Simulation summary

- unsupported (101) nanosheet comprising 6 cationic layers of t-ZrO₂ (P42/nmc), indexed on a 3.6 × 3.6 × 5.2 Å cell, with 2 H2O taken up on each face, doped with 1 Sr for Zr and 1 O vacancy per 45 Å² cell, dopants in the outermost cation layer: LDA on r2SCAN+rVV10 geometries (remark: not checked against measurements) E_sol (from rock-salt SrO, releasing m-ZrO₂) -1.675 eV per Sr
- reaction Ru(cymene)(chd)* → Ru(cymene)* + chd* on Ru(0001) precovered with 3.8 NH per nm², 1.59 nm² cell, chd: 1,3-cyclohexadiene, cymene: p-cymene: harmonic transition-state theory on r2SCAN+rVV10//rev-vdW-DF2 (remark: the same calculation in rev-vdW-DF2 missed its lab check on clean surfaces' barriers; the path may rise further; only an estimate, as no saddle converged; may be too fast, as any rise to the separated fragments isn't counted) log10 of the forward rate coefficient in s⁻¹ at 200 °C 2.4, log10 of the forward rate coefficient in s⁻¹ at 300 °C 4.2, log10 of the forward rate coefficient in s⁻¹ at 400 °C 5.5